{"compound": "Li3Ga3Te2S4", "space_group": "I-42d", "method": "r²SCAN", "strain at the best simple match to GaAs(001) that keeps its symmetry [%]": 3.9}
{"compound": "L21 AlFeCo2", "method": "r²SCAN", "strain at the best simple match to GaAs(001) that keeps its symmetry [%]": 0.1}
{"compound": "AlCo4Fe5", "space_group": "P4/mmm", "method": "r²SCAN", "strain at the best simple match to GaAs(001) that keeps its symmetry [%]": 0.1}
{"compound": "Zn4TeS3", "space_group": "I-42m", "method": "r²SCAN", "strain at the best simple match to GaAs(001) that keeps its symmetry [%]": 1.6}
{"compound": "Fe9Co6B2", "space_group": "I41/amd", "method": "r²SCAN", "strain at the best simple match to GaAs(001) that keeps its symmetry [%]": 0.9}